[ωB97X-D3(BJ)] gas-phase reaction CH3CH2SH + cyclo[NHSiH2NHSiH2] → CH3CH2SSiH2NHSiH2NH2, second reactant: a molecular model of a silazane ring of two Si; surface modeled: silicon nitride: Hirshfeld charge on the Si at the reaction site in the product = 0.33 e
[ωB97X-D3(BJ)] gas-phase reaction CH3CH2SH + cyclo[OSiH2OSiH2OSiH2] → CH3CH2SSiH2OSiH2OSiH2OH, second reactant: a molecular model of a siloxane ring of three Si; surface modeled: silica: Hirshfeld charge on the Si at the reaction site in the product = 0.39 e